## uncovered (111) face of CoSi2 with a terminal silicon–cobalt–silicon trilayer, surface Si atom (bonded to 3 Co and 2 Si, and to Co of the adsorbate; 0.1 Å below the adsorbate-free surface's top heavy atom) beside intact adsorbed Co(CO)3(NO), 0.91 nm⁻² coverage
r2SCAN+rVV10 results
remark: at best metastable, as a reacted form is lower
shortest bond length Si-Co: 2.22 Å
longest bond length Si-Co: 2.25 Å
shortest bond length Si-Si: 2.47 Å
longest bond length Si-Si: 2.60 Å
bond length Si-Co (to the adsorbate): 2.35 Å